Computed values

crystal, symmetry, system, functional, result
Zr2CuAu3In2, P-4m2, (112) surface, RPBE, adsorption energy of H by RPBE -0.26 eV
Lu2Hf2N, P-3m1, -, r2SCAN meta-GGA, shear modulus 61 GPa; Young's modulus 150 GPa
ordered Ti2Se0.5S0.5, P4mm, -, r2SCAN+rVV10, density 4.75 g/cm³; energy above competing phases 140 meV/atom; cohesive energy 5.20 eV/atom; states at Fermi level 0.22 per eV per atom
ThHf2O6, C2/m, (10-1) surface, r2SCAN meta-GGA, ionization energy 6.77 eV
antiperovskite Sr3SnO, Pm-3m, -, r2SCAN+rVV10, net magnetic moment 0.00 μB/atom
Ca4SnSe4S, C2/m, -, r2SCAN meta-GGA, density 4.01 g/cm³; energy above competing phases 38 meV/atom; cohesive energy 4.41 eV/atom
Ba3Ge4Se, I4/mcm, -, HSE06 hybrid DFT, calculated band gap 0.90 eV
Ta5Ge3B, P63/mcm, -, r2SCAN meta-GGA, formation energy -0.50 eV/atom